Calculated properties

ordered In0.5Ga1.5Ge2O7 in R-3m, No. 166
functional: MACE-MPA-0 (machine-learned potential)
remark: doubtful: the cell and its end members may not have kept one structure
ΔE_mix vs. Fd-3m In2Ge2O7 and Fd-3m Ga2Ge2O7: -1.422 meV/atom

CuNaS in P63/mmc, No. 194
functional: HSE06
elastic constant C13: 17.67 GPa
elastic constant C33: 47.81 GPa
elastic constant C44: 16.50 GPa
Poisson's ratio (Voigt–Reuss–Hill average): 0.272
polycrystalline longitudinal sound velocity: 4.769 km/s
polycrystalline transverse sound velocity: 2.671 km/s

NbPdGa in P-6m2
functional: r²SCAN
mean atomic volume: 15.7 A^3/atom

As3Ca4Cs in P4/mmm, No. 123
functional: r²SCAN
heat of formation: -1.13 eV/atom

ordered Zr1.5Ti0.5NbN3 in C2/m, No. 12
functional: PBEsol
heat of formation: -1.65 eV/atom

RaPtBr6 in R-3m
functional: PBEsol
theoretical VBM–CBM gap: 0.70 eV

O6Si2Sn in Ima2, No. 46
functional: HSE06
theoretical direct gap Eg,dir: 5.322 eV

AgAs2CuGa4Te4 in C222, No. 21
functional: r²SCAN
remark: doubtful: the gap is so narrow that the bands may be inverted
electron band mass: 0.03 mₑ

Cr2MoFe in Fm-3m, on the lattice of V2MoFe
functional: MACE-MPA-0 (machine-learned potential)
remark: without LO-TO splitting
highest phonon wavenumber at q = 0 (without LO–TO splitting): 213 cm-1

ordered SrSn2Sb1.5As0.5 in Cm, No. 8
functional: PBEsol
heat of formation: -0.47 eV/atom

CuIn3P2Te2 in P-4m2, No. 115
functional: PBEsol
remark: without LO-TO splitting
highest phonon wavenumber at q = 0 (without LO–TO splitting): 304 cm-1

NbW2S4Te2 in Cm
functional: rVV10
remark: without LO-TO splitting
highest phonon wavenumber at q = 0 (without LO–TO splitting): 371 cm-1